First-principles data

MACE-MPA-0+D3(BJ) (machine-learned potential) run on ordered WSe1.5Te0.5, nanosheet, -2% in-plane biaxial strain finished: E_strain = 11.65 meV/atom, mean in-plane 2D stress (positive = tensile) = -2.909 N/m
EAM (force field) run on Co2AgPd (space group No. 187), -0.8% axial strain in the [1-100] direction finished: E_strain = 0.422 meV/atom, uniaxial stress (tension positive) = -1.229 GPa
PBEsol run on ordered PbZr0.5Ti0.5O3 (space group No. 99), -1.2% equibiaxial strain in (001) finished: E_strain = 1.922 meV/atom, average of the two in-plane principal stresses (tension taken as positive) = -1.793 GPa
PBE+D3(BJ) run on Hf2TiSe6 (space group No. 148), +1.2% axial strain in the [11-20] direction finished: E_strain = 0.943 meV/atom, uniaxial stress (tension positive) = 1.231 GPa